Simulation summary

| formula | space group | theory | result |
|---|---|---|---|
| Cs3Li2ScBr8 | P-3m1 | r2SCAN+rVV10 | abs(C$_Q$) for Sc 2.68 MHz; highest ν$_{NQR}$(Sc) 0.575 MHz |
| ZnBiP$_{14}$ | Pnma | DFT (r2SCAN) | abs(C$_Q$) for Bi 644 MHz; highest ν$_{NQR}$(Bi) 107 MHz |
| CsRbKH$_3$ | P2$_1$/m | r2SCAN+rVV10 | abs(C$_Q$) for Rb 9.93 MHz; highest ν$_{NQR}$(Rb) 5.07 MHz; EFG V$_{zz}$ (K) 1.73 ×10²¹ V/m²; asymmetry parameter η of the K EFG tensor 0.49; abs(C$_Q$) for K 2.52 MHz; highest ν$_{NQR}$(K) 1.31 MHz |
| La$_2$Ni$_3$ZnSi$_4$ | P$\bar{4}$m2 | DFT (r2SCAN) | abs(C$_Q$) for Zn 7.19 MHz; highest ν$_{NQR}$(Zn) 2.16 MHz |
| MgSn$_3$Br$_2$Cl$_6$ | C2/m | r2SCAN+rVV10 | abs(C$_Q$) for Br 130 MHz; highest ν$_{NQR}$(Br) 70.3 MHz |
| BaLa$_2$YRu | P4/mmm | DFT (r2SCAN) | abs(C$_Q$) for La 14.4 MHz; highest ν$_{NQR}$(La) 2.86 MHz; EFG V$_{zz}$ (Y) -14.3 ×10²¹ V/m²; asymmetry parameter η of the Y EFG tensor 0.00; EFG V$_{zz}$ (Ru) -5.97 ×10²¹ V/m²; asymmetry parameter η of the Ru EFG tensor 0.00 |
| Sr2NiAsN | P4/mmm | DFT (r2SCAN) | abs(C$_Q$) for Ni 9.38 MHz; highest ν$_{NQR}$(Ni) 4.69 MHz; EFG V$_{zz}$ (As) 22.9 ×10²¹ V/m²; asymmetry parameter η of the As EFG tensor 0.00; abs(C$_Q$) for As 172 MHz; highest ν$_{NQR}$(As) 86.0 MHz |
| Ca(NH3)2Cl2 | Imma | r2SCAN+rVV10 | abs(C$_Q$) for N 3.49 MHz; highest ν$_{NQR}$(N) 2.62 MHz; EFG V$_{zz}$ (Cl) -2.18 ×10²¹ V/m²; asymmetry parameter η of the Cl EFG tensor 0.32; abs(C$_Q$) for Cl 4.30 MHz; highest ν$_{NQR}$(Cl) 2.19 MHz |
| Ti2VMo6 | C2/m | DFT (r2SCAN) | abs(C$_Q$) for V 1.32 MHz; highest ν$_{NQR}$(V) 0.266 MHz |
| La$_2$Co$_3$CuAs$_4$ | P$\bar{4}$m2 | DFT (r2SCAN) | abs(C$_Q$) for Cu 2.50 MHz; highest ν$_{NQR}$(Cu) 1.25 MHz |
| ScZr$_2$ZnO | P4/mmm | DFT (r2SCAN) | abs(C$_Q$) for Zr 20.4 MHz; highest ν$_{NQR}$(Zr) 5.94 MHz; EFG V$_{zz}$ (Zn) -1.08 ×10²¹ V/m²; asymmetry parameter η of the Zn EFG tensor 0.00; abs(C$_Q$) for Zn 3.17 MHz; highest ν$_{NQR}$(Zn) 0.952 MHz |
| CaZn3(CO3)4 | R32 | DFT (r2SCAN) | abs(C$_Q$) for Zn 3.01 MHz; highest ν$_{NQR}$(Zn) 0.880 MHz |
| Na$_2$Ni$_2$FeO$_6$ | C2/m | r2SCAN+U | abs(C$_Q$) for Ni 5.70 MHz; highest ν$_{NQR}$(Ni) 3.24 MHz; EFG V$_{zz}$ (Fe) 2.26 ×10²¹ V/m²; asymmetry parameter η of the Fe EFG tensor 0.94 |
| Na$_3$LiHf$_2$O$_6$ | C2/m | DFT (r2SCAN) | abs(C$_Q$) for Hf 827 MHz; highest ν$_{NQR}$(Hf) 177 MHz |
| Ta$_2$Cr$_3$Si | R$\bar{3}$m | DFT (r2SCAN) | abs(C$_Q$) for Cr 19.3 MHz; highest ν$_{NQR}$(Cr) 10.8 MHz; EFG V$_{zz}$ (Si) -3.74 ×10²¹ V/m²; asymmetry parameter η of the Si EFG tensor 0.00 |
| AcPdScTe$_3$ | P2$_1$/m | r2SCAN+rVV10 | abs(C$_Q$) for Sc 5.49 MHz; highest ν$_{NQR}$(Sc) 1.14 MHz; EFG V$_{zz}$ (Ac) 13.7 ×10²¹ V/m²; asymmetry parameter η of the Ac EFG tensor 0.29 |
| CaNi$_2$(PO$_4$)$_2$ | R$\bar{3}$ | r2SCAN+U | abs(C$_Q$) for Ni 0.652 MHz; highest ν$_{NQR}$(Ni) 0.326 MHz; EFG V$_{zz}$ (P) -3.44 ×10²¹ V/m²; asymmetry parameter η of the P EFG tensor 0.00 |
| KCrHfS$_4$ | Pm | DFT (r2SCAN) | abs(C$_Q$) for Cr 4.57 MHz; highest ν$_{NQR}$(Cr) 2.49 MHz; EFG V$_{zz}$ (Hf) -3.67 ×10²¹ V/m²; asymmetry parameter η of the Hf EFG tensor 0.34; abs(C$_Q$) for Hf 299 MHz; highest ν$_{NQR}$(Hf) 63.3 MHz |
| Mn2TiO6 | C2/m | r2SCAN+U+rVV10 | abs(C$_Q$) for Ti 35.2 MHz; highest ν$_{NQR}$(Ti) 7.53 MHz |
| RbKUF$_6$ | P$\bar{3}$1c | r2SCAN+U | abs(C$_Q$) for K 2.47 MHz; highest ν$_{NQR}$(K) 1.24 MHz; EFG V$_{zz}$ (F) 1.99 ×10²¹ V/m²; asymmetry parameter η of the F EFG tensor 0.26 |
| LaNiGe | I4$_1$md | DFT (r2SCAN) | abs(C$_Q$) for Ni 23.2 MHz; highest ν$_{NQR}$(Ni) 11.7 MHz; EFG V$_{zz}$ (Ge) 3.74 ×10²¹ V/m²; asymmetry parameter η of the Ge EFG tensor 0.26; abs(C$_Q$) for Ge 17.7 MHz; highest ν$_{NQR}$(Ge) 2.94 MHz |
| RbNaAg$_2$Br$_4$ | I222 | r2SCAN+rVV10 | abs(C$_Q$) for Na 0.618 MHz; highest ν$_{NQR}$(Na) 0.347 MHz; EFG V$_{zz}$ (Ag) -14.1 ×10²¹ V/m²; asymmetry parameter η of the Ag EFG tensor 0.41; EFG V$_{zz}$ (Br) 21.9 ×10²¹ V/m²; asymmetry parameter η of the Br EFG tensor 0.16 |
| SrAlO(BO$_3$) | Pccn | DFT (r2SCAN) | abs(C$_Q$) for Al 4.00 MHz; highest ν$_{NQR}$(Al) 1.13 MHz; EFG V$_{zz}$ (B) 2.60 ×10²¹ V/m²; asymmetry parameter η of the B EFG tensor 0.26; abs(C$_Q$) for B 2.55 MHz; highest ν$_{NQR}$(B) 1.29 MHz |
| Rb4InAsCl12 | P4/mmm, tetragonal | r2SCAN+rVV10 | abs(C$_Q$) for In 49.4 MHz; highest ν$_{NQR}$(In) 8.23 MHz; EFG V$_{zz}$ (As) -1.20 ×10²¹ V/m²; asymmetry parameter η of the As EFG tensor 0.00; abs(C$_Q$) for As 9.02 MHz; highest ν$_{NQR}$(As) 4.51 MHz |